First-principles data

crystal; space group; system; method; remark; result
ferroelectric LiNbO3; R3c; interstitial Ar; DD-RSH-CAM; "the carriers may be the host's own; a lower state may be missing; a less sure level; the guest may have taken a host atom's site; this method missed its lab check"; "transition level (+3/+4) above Ev 2.11 eV; transition level (+3/+4) below Ec 4.08 eV; triple donor level (+2/+3) above Ev 2.42 eV; triple donor level (+2/+3) below Ec 3.77 eV; transition level (0/+2) above Ev 2.72 eV; transition level (0/+2) below Ec 3.47 eV"
a free-standing (001) film of 6 cation layers cut from antipolar orthorhombic (Pbca) ZrO2; -; indexed on a 10.1 × 5.3 × 5.1 Å cell, bare, doped with 2 Al for Zr and 1 O vacancy per 53 Å² cell, dopants in the middle layers; r2SCAN+rVV10; "not checked against measurements; the doped film is only metastable"; "site-averaged aluminum effective coordination number 4.8; average bond length d_avg at the Al site 1.875 Å; average net Bader charge per Al atom 2.50 e; d_min(Al–Al) 4.00 Å; closest Al-to-O-vacancy distance 2.23 Å; mean per-bond change in bond vector at large distances from the dopants 0.15 Å"
a-GaZnO (Ga:Zn = 5:1); -; "O atom (bonded to 3 Ga; 3.12 Å from the defect) at an O vacancy (charge +2; the missing O was bonded to 3 Ga; nearest metals Ga at 2.2 Å, Ga at 2.3 Å, Ga at 2.4 Å, Ga at 2.9 Å and Ga at 3.3 Å)"; r2SCAN; "not checked against measurements; a learned potential made the glass; without the cell's charged background, about 0.2 eV higher per unit of positive charge; with the core hole its sign may differ"; "ΔEB(O 1s, initial state) with respect to the pristine-film O average 0.50 eV; initial-state O 1s core-level binding energy shift relative to the same atom in the defect-free structure 0.40 eV"
a-In–Ga–Zn–O with cation ratio In:Ga:Zn = 3:1:1; -; "O atom (bonded to 2 In and 1 Ga; 2.83 Å from the defect) at an O vacancy (charge 0; the missing O was bonded to 1 In and 2 Ga; nearest metals In at 1.5 Å, Ga at 1.6 Å, Ga at 2.4 Å, Zn at 2.7 Å and In at 3.4 Å)"; r2SCAN; "such values missed their lab check; a learned potential made the glass"; "¹⁷O quadrupole coupling C_Q (eQV_zz/h) 4.32 MHz; quadrupolar asymmetry 0.71"
amorphous InGaZnO4 (cooled at 3 K/ps); -; "O atom (bonded to 1 In, 1 Ga and 2 Zn; 2.93 Å from the defect) at an O vacancy (charge 0; the missing O was bonded to 1 In, 1 Ga and 1 Zn; nearest metals Ga at 1.6 Å, Zn at 1.6 Å, In at 1.9 Å, Ga at 3.5 Å and Ga at 3.6 Å)"; r2SCAN; "not checked against measurements; a learned potential made the glass; with the core hole its sign may differ"; "ΔEB(O 1s, initial state) with respect to the pristine-film O average 0.47 eV; initial-state O 1s core-level binding energy shift relative to the same atom in the defect-free structure 0.01 eV"
HfF4 (100) with one HfF4 unit added; -; ligand transfer F* + Sn(acac)2 → acac* + SnF(acac), which hands acac to the added Hf atom (originally bonded to 6 F), 1.52 nm² supercell; RPBE//r2SCAN+rVV10; not checked against measurements; "energy of the deepest minimum found relative to the separated reactants -0.88 eV; reaction energy from the most strongly bound state found to the separated products 0.14 eV"
monoclinic hafnia; P2_1/c; Rh interstitial defect (Rh_i), charge 0, spin 1/2, about C1 symmetry, nucleus: Hf with 7 O at 2.04 to 2.24 Å, 4.05 Å from the atom with the most spin; DD-PBE0 on HSE06 geometries; "hardly checked against measurements for such a metal; this charge is never the stable one; the isotropic part lacks core polarization"; "isotropic hyperfine coupling constant of ¹⁷⁷Hf 6.14 MHz; axial part (A∥ − A_iso)/2 of the ¹⁷⁷Hf hyperfine tensor 0.82 MHz"
SiOₓ glass (x = 1.5, simulated as Si44O66); -; reaction Si-Si + H2 → Si-H + H-Si of one molecule with one Si-Si bond, at one 2.41 Å bond picked as typical, with the attacked Si bonded to 4 Si, and the leaving Si to 2 O and 2 Si at angles of 102°, 110° and 118° to the bond; r2SCAN+rVV10; "not checked against measurements; the glass is a bond-switching model"; reactant complex energy with respect to the isolated molecule and the empty glass -0.14 eV
wurtzite-structure AlN containing 16.7 at.% boron and 16.7 at.% lutetium relative to total cations; -; zero external stress, random alloy modelled by one Al32B8Lu8N48 SQS; r2SCAN+rVV10; -; mean wurtzite internal parameter u 0.3880
boron nitride; P6_3mc; wurtzite, uniaxial tension along [10-10], all other stress components relaxed; RPBE; -; "true tensile stress σ at ε = 10.8% 61.7 GPa; true tensile stress σ at ε = 11.7% 61.8 GPa; true tensile stress σ at ε = 12.1% 61.1 GPa; true tensile stress σ at ε = 12.5% 59.1 GPa"
reaction RhCl(CO)2* → Rh(CO)2* + Cl* on Si-terminated MnP-type RhSi(011) (axes b < a < c) precovered with 7.6 CH3 per nm²; -; supercell area of 1.58 nm²; rev-vdW-DF2; "this method missed its lab check on clean surfaces' barriers; the barrier may be too high, as the path starts above the reactants' lowest state; the layer rearranges into a higher form than its reference, and a lower one may exist; the search may have missed a lower arrangement of the layer"; "ETS relative to the gas-phase reactant -1.42 eV; transition-state energy relative to that on the clean surface, both referenced to the gas phase 1.94 eV"
YAl3N4; Cm; Pt on Y's site, an ordered alloy; r2SCAN with HSE06 band edges; such peaks were too low in GaN; free-to-bound emission peak (radiative electron capture, initial q = +1) 1.42 eV
wurtzite gallium(III) nitride; -; Mn–Be defect pair (MnGa–BeGa), charge -1, spin 2, about Cs symmetry, nucleus: Ga with 4 N at 1.93 to 1.95 Å, 3.19 Å from the atom with the most spin, mean of 2 alike; HSE06; -; "⁶⁹Ga nuclear quadrupole coupling eQV_zz/h -5.96 MHz; η_EFG 0.41; N↑ − N↓ in the atom's Voronoi cell 0.009 electrons; site-projected net spin of s character (PAW sphere) 0.002 electrons; PAW-sphere p spin population of the atom 0.003 electrons; Nd↑ − Nd↓ in the atom's PAW sphere 0.003 electrons"
dicobalt hexacarbonyl tert-butylacetylene adsorbed on chlorinated rutile TiO2(110), with 2.6 terminal Cl and 2.6 bridging Cl per nm²; -; coverage 0.44 per nm², intact; r2SCAN+rVV10; -; "total Bader charge summed over the adsorbate atoms, net of nuclear charge 0.03 e; adsorption-induced vacuum level shift -0.67 eV"
a-In–Ga–Zn–O with cation ratio In:Ga:Zn = 3:1:2; -; "Ga atom (neighbours O at 1.85, 1.86 and 1.88 Å; nearest metal Ga at 3.09 Å; 1.72 Å from the defect) with the most spin in its sphere at an O vacancy with one H 2.2 Å away (charge 0; as H on metal; the missing O was bonded to 2 In and 1 Ga; the metals nearest to the vacant site are Ga at 1.7 Å, In at 2.0 Å, In at 2.4 Å, Ga at 3.4 Å and Zn at 3.5 Å)"; LAK on r2SCAN geometries; "a learned potential made the glass; this form is never the stable one in HSE06"; "spin-up minus spin-down s-electron count in the atomic PAW sphere 0.121 electrons; atomic p spin population (PAW sphere) 0.111 electrons; atomic d spin population ρd within the PAW radius 0.002 electrons"
cubic diamond (carbon); -; Li interstitial defect (Li_i), charge state q = 0, spin S = 1/2; r2SCAN; -; "on-site IFC of Li (softest axis) 22.5 eV/Å²; on-site force constant of Li along the intermediate principal axis 23.4 eV/Å²; largest eigenvalue of the on-site force-constant matrix of Li 34.4 eV/Å²"